Simulation summary

According to HSE06, Pb2CdSSe2 (Imm2) has a computed E_g^dir of 1.660 eV.
At the PET-OMat-S (machine-learned potential) level, RbSnInBr4Cl2 (C2) (ε_biax = -2.4% in the (001) plane) shows an average volume per atom of 38.4 Å³/atom.
At the HSE06 level, AuCrS2 (R-3m) (ε_biax = +2% in the (10-10) plane) shows a net spin moment of 0.00 μ_B/atom.
At the BEEF-vdW level, Tl2In3Cl2Br3 (Cm) (remark: doubtful) shows a harmonic mean of the directional hole effective masses of 0.498 m_e.